First-principles data

full-Heusler MnRu2Sb
functional: r²SCAN
density: 10.51 g cm⁻³
decomposition energy (negative if stable): -72 meV/atom
cohesive energy E_c: 4.83 eV atom⁻¹
electronic DOS g(E_F): 0.41 per eV per atom

rhombohedral GeTe
functional: r²SCAN+D4
density: 5.94 g cm⁻³
decomposition energy (negative if stable): 20 meV/atom
lab value: density 6.19 g/cm³ (rhombohedral)

monoclinic CrLi3Cs2Te4 in P21/m
functional: r²SCAN
density: 4.27 g cm⁻³
decomposition energy (negative if stable): 70 meV/atom
cohesive energy E_c: 2.86 eV atom⁻¹

orthorhombic RbOH·2H2O in Pmm2
functional: r²SCAN+rVV10
density: 2.76 g cm⁻³
decomposition energy (negative if stable): 52 meV/atom
cohesive energy E_c: 3.55 eV atom⁻¹